formula, space group, system, method, calculated energy gap [eV]
B19 WIr, -, "(0 0 1)-oriented surface, 9.6 Å slab", DFT (PBEsol), 0.0
Ta₁₀Nb₃, P-1, "(0 1 0)-oriented surface, 10.8 Å slab", SG4, 0.0
SrCoTeO₅, C2/c, -, r2SCAN+rVV10, 0.9
InGaAlAs₃, P3m1, "(11-20)-oriented surface, 6.2 Å slab", GW (G0W0 from r2SCAN), 1.4
SrZn₂Al₅, Immm, "(1 0 0)-oriented surface, 10.4 Å slab", HSE06 hybrid DFT, 0.0
LaSn, -, "thin (001)-oriented layer, about 13 Å thick, with europium in place of the outermost lanthanum", DFT (PBEsol), 0.0
ordered In₀.₂₅Al₀.₇₅P₀.₂₅As₀.₇₅, R3m, "(11-20)-oriented surface, 10.1 Å slab", HSE06 hybrid DFT, 1.5
ordered Cd₀.₅Zn₀.₅Se₀.₅Te₀.₅, Cc, -, GW (G0W0 from r2SCAN), 1.9
PdNiSn₂, P-3m1, -, HSE06 hybrid DFT, 0.0
Co₂PtNi₂, -, "thin (001)-oriented layer, film thickness ca. 8 Å, Miller indices {110} in the underlying tetragonal lattice, Mn substitution at the outermost Co positions", PBEsol+DMFT, 0.0
pyrite-type SiN₂, -, -, optB88-vdW, 5.5
Sc₅GeS₅, C2/m, "(0 1 0)-oriented surface, 7.8 Å slab", HISS, 0.0